DFT results

At the RPBE + defect scattering theory level, a substitutional Zn impurity at the Ti site in TiSi₂ [Fddd, orthorhombic] (with a the shortest axis and c the longest) (remark: not checked against measurements) shows a Tr(Δρ0)/(3c) (c → 0) of 35.7 μΩ cm per at.%.
At the transition-state theory on optB88-vdW//r2SCAN+rVV10 (no better than guessing on published processes) level, the initial uptake of MoO2Cl2 after the inhibitor 3-hexyne (100 Pa; a layer with a one-molecule gap in each cell wherever it stays) on uncovered Mo(110) compared with hydroxyl-covered monoclinic ZrO₂(1̄11), bridging OH density 4.5 nm⁻² (precursor at 10 Pa) (remark: r2SCAN+rVV10 missed its lab check on sticking probabilities; first steps on ideal surfaces, not a film's selectivity; this approach missed its lab check on selectivity; uptake on Mo(110) may be too high; uptake on ZrO2 is rough) shows a lg of the substrate-to-substrate uptake rate ratio, Mo(110) divided by ZrO₂, T = 250 °C of 0.0, a lg of the substrate-to-substrate uptake rate ratio, Mo(110) divided by ZrO₂, T = 400 °C of 0.0 and a lg of the substrate-to-substrate uptake rate ratio, Mo(110) divided by ZrO₂, T = 550 °C of 0.0.
According to scalar-relativistic r2SCAN, a two-atom system of uncharged Ru and Bi in free space (lowest electronic state found, classical scattering by the repulsive part of the potential, by centre-of-mass energy) (remark: not checked against measurements) has a σMT(E = 100 eV) of 5.79 Å², a σMT(E = 300 eV) of 3.77 Å², a σMT(E = 1000 eV) of 2.15 Å² and a σMT(E = 3000 eV) of 1.21 Å².
According to LAK on r2SCAN geometries, the Ia-3 phase of In₂O₃ in which silicon substitutes for 6.25% of the indium atoms (1.9×10²¹ dopants per cm³) (periodic array of neutral dopants, site beside 6 O, at the undoped r2SCAN lattice, site symmetry -3, no spin-orbit coupling) (remark: the same calculation in HSE06 missed its lab check; another form is close in energy, and other methods may prefer it) has a calculated ΔEg on doping (host-like band edges) of -0.131 eV.
According to transition-state theory on r2SCAN+rVV10, bis(ethylcyclopentadienyl)ruthenium adsorbed on a full inhibitor layer of butylphosphonic acid (bound by BuPO3H2 + OH* → PC4H10O3* + H2O; 5.6 per nm²) on Cu2O(100) with 5.6 bridging OH per nm² (a model of copper's native oxide) (1.43 nm² cell, gas at 10 Pa) (remark: not checked against measurements; crowded by its periodic images; with estimated vibrations) has a log10(θ) at adsorption-desorption equilibrium for the intact molecule, 250 °C, reactions ignored of -10.4.
According to r2SCAN+rVV10//rev-vdW-DF2, CH₂CH(CH₂)O* dissociation into CH₂CHO* and CH₂* on Mo(110) (remark: the same calculation in rev-vdW-DF2 missed its lab check) has an activation energy (Ea) relative to the adsorbed reactant state of 0.46 eV.
According to r2SCAN+rVV10, fluorinated monoclinic ZrO₂(1̄11) (restructured, F-bearing) after a surface uptake of 1.5 HF nm⁻² (1.33 nm² cell) has a HOMO level of the slab's upper half relative to vacuum of -9.45 eV and a lowest unoccupied state in the upper half of the slab, referenced to the vacuum level of -4.39 eV.
According to LAK on r2SCAN geometries, a Ga atom (bonded to 5 O; 3.02 Å from the defect) at interstitial H (charge +1; as a hydroxyl; nearest metals In at 2.6 Å, In at 2.7 Å, Ga at 3.0 Å, Ga at 3.0 Å and Zn at 3.4 Å) in amorphous form of InGaZnO₄ (remark: such values missed their lab check; a learned potential made the glass) has a gallium-71 quadrupolar coupling C_Q of 13.3 MHz.
According to rev-vdW-DF2//r2SCAN+rVV10, the reaction Ga(Me2amd)3* + 3 H* (on O) → Ga vacancy holding 3 H + Ga(Me2amd)3(g) (Me2amd = N,N'-dimethylacetamidinate) at a top Ga atom (originally bonded to 3 O) on bare β-Ga2O3(010) (1.37 nm² cell) (remark: not checked against measurements; a state may be metastable; crowded by its periodic images; the surface is metastable, as it has a lower form) has an etch product desorption energy of 4.34 eV.
According to optB88-vdW//rev-vdW-DF2, N(CH₃)₃ on Al-terminated RuAl(100) (remark: the same calculation in rev-vdW-DF2 missed its lab check) has a binding energy to the surface (negative if bound) of -1.05 eV and an E_f [CH₄(g)/NH₃(g)/H₂(g) reference] of 1.56 eV.
At the r2SCAN+rVV10 level, SiMe4 adsorbed on AlN(0001), with NH2 on three in four of the top Al atoms and NH3 on the rest (coverage 1.00 per nm², intact) (remark: the slab has an unscreened polarization field) shows a substrate deformation energy E_def,sub of 0.00 eV, an E(adsorbate in adsorbed geometry) − E(relaxed free adsorbate) of 0.01 eV, an adsorbate-slab interaction energy, excluding deformation energies of -0.36 eV and a nonlocal dispersion contribution to the adsorption energy of -0.26 eV.
According to r2SCAN+rVV10, a freestanding (100) film of cubic-phase CeO₂ (fluorite, space group Fm-3m) with a thickness of 6 cation layers (with 4 H2O taken up on each face per 29 Å² cell) (remark: not checked against measurements) has a σ_surf along the 5.43 Å cell vector (tension-positive convention) of -0.78 N/m, a surface stress f⊥ (perpendicular to the 5.43 Å cell edge, positive for tension) of -0.78 N/m and a shear surface stress abs(f12) (axis 1 along the 5.43 Å lattice vector) of 0.13 N/m.